Crystal & Symmetry & System & Theory & Remark & Compression modulus [GPa] \\
\hline
Co$_2$NiRuAl$_4$ & Pmm2, No. 25 & - & DFT (r2SCAN) & - & 193 \\
MgMnIrPt & F-43m & - & MACE-MPA-0 (machine-learned potential) & not the ground state & 169 \\
Hf$_6$SnSi & Pm$\bar{3}$, No. 200 & cell parameters taken from Hf$_6$WSi & hybrid DFT (HSE06) & - & 128 \\
BeSc$_2$SiN$_4$ & I$\bar{4}$2m, No. 121 & - & hybrid DFT (HSE06) & - & 169 \\
VMnAl$_2$ & P4/mmm, No. 123 & - & PET-OMat-S (machine-learned potential) & - & 140 \\
IrSn$_2$ & Fm$\bar{3}$m, No. 225 & - & PET-MAD-S 1.6 (machine-learned potential) & - & 110 \\
BaLa$_2$SnO$_6$ & R$\bar{3}$, No. 148 & - & DFT (PBEsol) & - & 90 \\
Ti3ZrO & Pm-3m & - & DFT (PBEsol) & - & 150 \\